DFT results

Ga3BP4 (R3m)
functional: r²SCAN+D3(BJ)-ATM
remark: doubtful
relative permittivity ε_r (electronic contribution, averaged over directions): 9.577
direction-averaged n(0): 3.095

LuPO4 (P4/nbm)
functional: LDA
relative permittivity ε_r (electronic contribution, averaged over directions): 3.750
direction-averaged n(0): 1.937
signed birefringence (n_ε − n_ω): -0.020
experiment: LuPO4 (I41/amd): refractive index = 1.675 (at 589 nm, in the basal plane)